| compound | space group | system | functional | remark | result |
|---|---|---|---|---|---|
| near-interface V_O in a SiO2/Si3N4 stack | - | z = 0.2 Å into a-SiO2 (z = 0 at interface 2), bonding neighbors: 2 Si, EF = 0 at the a-Si3N4 VBM, O2 molecules as chemical potential reference | hybrid DFT (HSE06) | one site in one model; the defect moves or rebonds away from this site; not checked against measurements | formation energy (charge +2) 3.95 eV; formation energy (charge +1) 4.52 eV |
| the reaction CH2N(CH2)CHC* → CH2N(CH)CHC* + H* on Ni-terminated δ-Ni2Si(100) (axes b < a < c) | - | - | optB88-vdW//rev-vdW-DF2 | not checked against measurements | reaction energy (each species adsorbed separately) 0.63 eV |
| Ru (ruthenium metal) | P63/mmc | under (10-10)[-12-10] shear, all other stress components relaxed | DFT (r2SCAN) | past the first instability in r2SCAN | stiffness of the softest long-wavelength acoustic wave (at 14% shear strain) 69.1 GPa; stiffness of the softest long-wavelength acoustic wave (at 17.5% shear strain) 6.7 GPa |
| amorphous In-Ga-Zn oxide (In:Ga:Zn = 3:1:2) | - | O atom (bonded to 3 In and 1 Zn; 3.58 Å from the defect) at interstitial H (charge -1; as H on metal; nearest metals Zn at 1.7 Å, In at 1.9 Å, In at 2.8 Å, Zn at 3.0 Å and Zn at 3.2 Å) | LAK on r2SCAN geometries | such values missed their lab check; a learned potential made the glass; usually not the lowest form at this charge; includes a lasting rearrangement of the glass | quadrupole coupling C_Q of ¹⁷O 1.22 MHz |
| SiHCH3(ads) → CH3(ads) + SiH(ads) on mixed-terminated (Ni/Si) NiSi(111) | - | - | RPBE//rev-vdW-DF2 | not checked against measurements | reaction energy (each species adsorbed separately) -0.82 eV |
| alpha-aluminum oxide | - | beryllium dopant on an aluminum site, defect charge -1, Be in a relaxed off-site position, scattering by free carriers excluded, 1e20 defects per cm³, mean over crystal directions | PBEsol (partly with r2SCAN force constants) + T-matrix and Boltzmann transport | the same calculation in r2SCAN missed its lab check on dopants that give free carriers | lattice thermal conductivity at 300 K (with only the defect's mass change) 35.5 W/(m K) |
| Nb(NMe2)5 adsorbed on α-cristobalite SiO2(101) with 4.9 single silanols per nm² | - | molecular adsorption, coverage 0.61 nm⁻² | r2SCAN+rVV10 | - | net Bader charge on the adsorbate 0.09 e; vacuum level shift on adsorption -0.44 eV |
| polar o-phase of ZrO2 (Pca2_1) with Sn substituting 3.12% of the cations and 1.56% of the O sites left vacant without charge compensation | - | 0 GPa, Zr31SnO63 quasirandom supercell, single configuration, single domain, 1-axis on the long axis, 3-axis on the polarization vector as defined from cubic fluorite | r2SCAN+rVV10 | not checked against measurements | elastic constant C44 83 GPa; elastic constant C55 83 GPa; elastic constant C66 116 GPa |
| a single Pd adatom on Mo(110) | - | - | DFT-PBEsol | the same calculation in r2SCAN+rVV10 missed its lab check on barriers | hopping diffusion barrier in the easiest direction 0.457 eV |
| XeF2 on Si0.5Ge0.5(100)-(2×1):Cl, one Cl on every dimer atom | - | coverage 0.82 per nm², reacted: split into Xe (unbound), F (on Ge and Si) and F (on Si), 2 Xe-F bonds opened | ωB97M-V//r2SCAN+rVV10 | not checked against measurements; one random arrangement of the alloy; other products may be lower | reactive adsorption energy from the gas (negative if exothermic) -5.62 eV |
| a free-standing (0001) film of 10 cation layers cut from wurtzite (P63mc) GaN | - | bare | LDA on r2SCAN+rVV10 geometries | not checked against measurements; the relaxation didn't fully converge; unsure, as the film's gap is nearly or fully closed in r2SCAN+rVV10 | vacuum level at the polarization's positive face minus that at its negative face -2.18 eV |
| 2-atom tungsten nucleus on the surface of monolayer MoTe2 | - | unreacted with the surface | HSE06+D3(BJ)//r2SCAN+rVV10 | the same calculation in r2SCAN+rVV10 missed its lab check; rests on an intact structure that is metastable against reacting with the surface | energy of the heaped or upright form less the flat-lying form 0.15 eV |
| aqueous cleavage of the Si-N bond of Si(OSi(OH)3)(OH)2-NHSiH3 (a cluster model of nitride with silica on it) by acid hydrolysis with H3O⁺ | - | 3 additional explicit water molecules, 1 M etchant, associative mechanism | ωB97M-V/C-PCM//B3LYP-D4 | this method missed its lab check | Gibbs energy of the reactant complex relative to the separated reactants (25 °C) 13.1 kJ/mol; Gibbs energy of the first transition state relative to the separated reactants (Si-O forms, 25 °C) 21.3 kJ/mol; Gibbs energy of the first intermediate relative to the separated reactants (adduct, 25 °C) 20.6 kJ/mol; Gibbs energy of the second intermediate relative to the separated reactants (adduct, 25 °C) 28.7 kJ/mol; Gibbs energy of the third transition state relative to the separated reactants (Si-N breaks, 25 °C) 35.1 kJ/mol; Gibbs energy of the product complex relative to the separated reactants (25 °C) -41.8 kJ/mol |
| C | Fd-3m | in shear on (111) along [-1-12], other stresses relaxed | DFT (r2SCAN) | - | distance between the C-C neighbours that the load stretches most (at 17.5% shear strain) 1.586 Å; distance between the C-C neighbours that the load stretches most (at 21% shear strain) 1.611 Å; distance between the C-C neighbours that the load stretches most (at 24.5% shear strain) 1.648 Å; distance between the C-C neighbours that the load stretches most (at 26.2% shear strain) 1.680 Å; distance between the C-C neighbours that the load stretches most (at 27.1% shear strain) 1.698 Å; distance between the C-C neighbours that the load stretches most (at 27.6% shear strain) 1.710 Å |
| elementary step Ir(CH2CHCH2)3* + * → Ir(CH2CHCH2)2* + CH2CHCH2* on Ir(111) | - | - | harmonic transition-state theory on RPBE//rev-vdW-DF2 | only an estimate, as no saddle converged | log10 of the backward rate constant in s⁻¹ (300 °C, per site at unit coverages) -14.6; log10 of the reaction probability per collision from the gas (300 °C) -15.0 |
| gas-phase reaction SnCl2 + H2O → SnCl(OH) + HCl | - | - | transition-state theory on ωB97M-V | not checked against measurements; the saddle lies below the separated products; the barrier from the reactants' complex may be much higher | log10 of the rate per molecule in s⁻¹ under 100 Pa of the co-reactant (200 °C) -0.1; log10 of the rate per molecule in s⁻¹ under 100 Pa of the co-reactant (300 °C) 0.4; log10 of the rate per molecule in s⁻¹ under 100 Pa of the co-reactant (400 °C) 0.8 |
| an isolated pair of neutral Mn and Re atoms | - | lowest electronic state found, classical scattering by the repulsive part of the potential, by centre-of-mass energy | scalar-relativistic LDA | not checked against measurements | momentum-transfer cross section (at 100 eV) 3.82 Å²; momentum-transfer cross section (at 300 eV) 2.58 Å²; momentum-transfer cross section (at 1000 eV) 1.53 Å²; momentum-transfer cross section (at 3000 eV) 0.847 Å² |
| Cl/Ge(111) | - | reaction SiH2(g) + Cl* → SiH2Cl* (insertion in a surface bond) at a surface Ge atom, 1.25 nm² supercell | HSE06-D3(BJ)//r2SCAN+rVV10 | not checked against measurements; a barrierless path may exist; other bonds change too; the products lie above the transition state; the saddle covers only part of the step | activation barrier (from the start of the path) 1.26 eV |
| H atom transfer from adsorbed CHOH to the Si-terminated TaSi2(10-12) surface, leaving HCO* | - | - | RPBE//rev-vdW-DF2 | not checked against measurements; the surface itself rearranges | reaction energy (each species adsorbed separately) -0.52 eV |
| Te-substituted Pca2₁ HfO2, 12.5% of cation sites | - | no applied stress, one SQS realization with cell contents Hf28Te4O64 | hybrid DFT (HSE06) | not checked against measurements | Hill bulk modulus 199 GPa; Hill shear modulus 104 GPa |
| β-gallium(III) oxide | - | copper dopant on a gallium site, charge +1, spin 3/2, on the Ga site with 6 O at a mean 2.00 Å, about Cs symmetry, nucleus: O with 2 Ga at 1.84 to 1.94 Å and 1 Cu at 1.95 Å, 1.95 Å from the atom with the most spin, mean of 2 alike | r2SCAN on HSE06 geometries | - | quadrupole coupling eQVzz/h of ¹⁷O 6.02 MHz; net spin on the atom (in its Voronoi cell) 0.183 electrons |
| (100) HfF4 surface | - | reaction Hf* + F* + Zn(C2H5)2(g) → Hf(C2H5)* + ZnF(C2H5)(g) at a top Hf atom (originally bonded to 6 F), 1.52 nm² supercell | RPBE//r2SCAN+rVV10 | not checked against measurements | reaction energy of the ligand's uptake 1.37 eV |
| InGaZnO4 | P2/m | interstitial F, Ga and Zn ordered in rows, charge 0, spin 1/2, about Cs symmetry | DD-PBE0 on HSE06 geometries | - | net spin on all the F atoms 0.03 electrons; net spin on all the Ga atoms -0.02 electrons; net spin on all the In atoms 0.00 electrons; net spin on all the O atoms 0.99 electrons; net spin on all the Zn atoms 0.01 electrons |
| inward transport of oxygen atoms at the (111)-oriented rhodium surface | - | O overlayer of areal density 5.3 nm⁻² (3 atoms per cell), most weakly held atom penetrating from its optimal site on the surface to its optimal site no more than 2.15 Å beneath it, remainder left adsorbed | BEEF-vdW + harmonic transition-state theory on rescaled rev-vdW-DF2 geometries and vibrations | not checked against measurements | log10 of the rate constant in s⁻¹ (200 °C) -9.8; log10 of the rate constant in s⁻¹ (300 °C) -5.8; log10 of the rate constant in s⁻¹ (400 °C) -3.1 |